Formula  Symmetry  Case  Functional  Result  measured
RbPbCl<sub>3</sub> (rubidium lead trichloride)  Cmcm, #63  -  r2SCAN+rVV10  mass per unit volume 4.27 g/cm³; decomposition energy ΔE<sub>d</sub> (compound minus competing phases) 17 meV per atom; E<sub>coh</sub> 3.37 eV atom⁻¹  -
ZrPCl  Pmmn  -  r2SCAN+rVV10  mass per unit volume 3.67 g/cm³; decomposition energy ΔE<sub>d</sub> (compound minus competing phases) 170 meV per atom; E<sub>coh</sub> 5.15 eV atom⁻¹  -
magnesium indium zirconium nitride (MgIn<sub>2</sub>ZrN<sub>4</sub>)  Pmn2<sub>1</sub>, #31  -  r2SCAN meta-GGA  mass per unit volume 5.61 g/cm³; E<sub>coh</sub> 4.69 eV atom⁻¹  -
barium lanthanum copper oxide (BaLaCu<sub>2</sub>O<sub>6</sub>)  P4/mmm, #123  -  r2SCAN meta-GGA  mass per unit volume 7.06 g/cm³; decomposition energy ΔE<sub>d</sub> (compound minus competing phases) 54 meV per atom; E<sub>coh</sub> 4.98 eV atom⁻¹; D(E<sub>F</sub>) 0.26 per eV per atom  -
chalcopyrite cadmium tin diphosphide  -  -  r2SCAN+rVV10  mass per unit volume 4.82 g/cm³; decomposition energy ΔE<sub>d</sub> (compound minus competing phases) -31 meV per atom; E<sub>coh</sub> 3.14 eV atom⁻¹  density = 4.853 g/cm³ (chalcopyrite, X-ray)
Ag2CrO4  Fd-3m  -  r2SCAN+U  mass per unit volume 6.06 g/cm³; decomposition energy ΔE<sub>d</sub> (compound minus competing phases) -54 meV per atom  Ag2CrO4 (orthorhombic, Pnma): density = 5.625 g/cm³
CuZnMnVSe<sub>4</sub>  I-4, #82  -  r2SCAN+rVV10  mass per unit volume 5.04 g/cm³; decomposition energy ΔE<sub>d</sub> (compound minus competing phases) 119 meV per atom; E<sub>coh</sub> 3.82 eV atom⁻¹  -
indium chromium sulfide (InCr<sub>3</sub>S<sub>6</sub>)  R3, #146  -  r2SCAN meta-GGA  mass per unit volume 4.20 g/cm³; decomposition energy ΔE<sub>d</sub> (compound minus competing phases) 39 meV per atom; E<sub>coh</sub> 3.99 eV atom⁻¹  -
nickel chromium fluoride (NiCrF<sub>5</sub>)  Immm, #71  -  r2SCAN+U  mass per unit volume 3.90 g/cm³  -
La<sub>2</sub>TeO<sub>6</sub> (lanthanum orthotellurate)  Fm-3m, #225  -  DFT (PBE)  mass per unit volume 6.79 g/cm³; decomposition energy ΔE<sub>d</sub> (compound minus competing phases) 209 meV per atom; E<sub>coh</sub> 5.58 eV atom⁻¹  -
AlCl2F  Immm  -  r2SCAN+rVV10  mass per unit volume 2.70 g/cm³; decomposition energy ΔE<sub>d</sub> (compound minus competing phases) 21 meV per atom; E<sub>coh</sub> 4.33 eV atom⁻¹  -
intermetallic MgMn<sub>2</sub>Zn  F-43m, #216  -  r2SCAN meta-GGA  mass per unit volume 5.39 g/cm³; decomposition energy ΔE<sub>d</sub> (compound minus competing phases) 40 meV per atom; E<sub>coh</sub> 2.45 eV atom⁻¹; D(E<sub>F</sub>) 0.47 per eV per atom  -
magnesium niobium boride (Mg<sub>2</sub>NbB<sub>6</sub>)  P6/mmm, #191  nonmagnetic calculation  r2SCAN meta-GGA  mass per unit volume 4.03 g/cm³; E<sub>coh</sub> 5.63 eV atom⁻¹; D(E<sub>F</sub>) 0.20 per eV per atom  -
Zr2AgCd  P4/mmm  -  optB86b-vdW  mass per unit volume 8.32 g/cm³; decomposition energy ΔE<sub>d</sub> (compound minus competing phases) 50 meV per atom; D(E<sub>F</sub>) 0.93 per eV per atom  -
EuZnSiS4  Ama2  -  DFT (PBE)  mass per unit volume 3.87 g/cm³; decomposition energy ΔE<sub>d</sub> (compound minus competing phases) 1 meV per atom; E<sub>coh</sub> 3.99 eV atom⁻¹  -
potassium niobium selenide (KNbSe<sub>3</sub>)  Cmc2<sub>1</sub>, #36  -  r2SCAN meta-GGA  mass per unit volume 4.32 g/cm³; decomposition energy ΔE<sub>d</sub> (compound minus competing phases) 21 meV per atom; E<sub>coh</sub> 4.07 eV atom⁻¹  -
AgCuSe (silver copper selenide)  Pnma, #62  -  r2SCAN+rVV10  mass per unit volume 7.45 g/cm³; decomposition energy ΔE<sub>d</sub> (compound minus competing phases) 37 meV per atom; E<sub>coh</sub> 3.44 eV atom⁻¹  AgCuSe (eucairite): density = 7.91 g/cm³ (calculated from X-ray cell)
FeH(OH)F2·H2O  C2/m  -  r2SCAN+rVV10  mass per unit volume 2.73 g/cm³; decomposition energy ΔE<sub>d</sub> (compound minus competing phases) 39 meV per atom; E<sub>coh</sub> 3.89 eV atom⁻¹  -
γ-iron(III) oxyhydroxide  Cmc2<sub>1</sub>, #36  -  r2SCAN+U+rVV10  mass per unit volume 4.01 g/cm³; decomposition energy ΔE<sub>d</sub> (compound minus competing phases) 32 meV per atom  density = 3.961 g/cm³ (lepidocrocite, X-ray)
intermetallic NiIr<sub>4</sub>  I4/m, #87  -  r2SCAN meta-GGA  mass per unit volume 20.23 g/cm³; decomposition energy ΔE<sub>d</sub> (compound minus competing phases) 16 meV per atom; E<sub>coh</sub> 6.62 eV atom⁻¹; D(E<sub>F</sub>) 1.02 per eV per atom  -
Fe6GeSi  P4/mmm  -  r2SCAN meta-GGA  mass per unit volume 8.22 g/cm³; E<sub>coh</sub> 4.62 eV atom⁻¹  -
CsAuS2  P2/c  -  r2SCAN meta-GGA  mass per unit volume 4.89 g/cm³; decomposition energy ΔE<sub>d</sub> (compound minus competing phases) 45 meV per atom; E<sub>coh</sub> 3.18 eV atom⁻¹  -
cerium ruthenium germanide (CeRu2Ge2)  I4/mmm  -  r2SCAN meta-GGA  mass per unit volume 8.87 g/cm³; decomposition energy ΔE<sub>d</sub> (compound minus competing phases) -66 meV per atom; E<sub>coh</sub> 5.58 eV atom⁻¹; D(E<sub>F</sub>) 0.58 per eV per atom  -
Ti3FeB5  P-3m1  -  r2SCAN meta-GGA  mass per unit volume 4.88 g/cm³; decomposition energy ΔE<sub>d</sub> (compound minus competing phases) 87 meV per atom; E<sub>coh</sub> 6.40 eV atom⁻¹; D(E<sub>F</sub>) 0.25 per eV per atom  -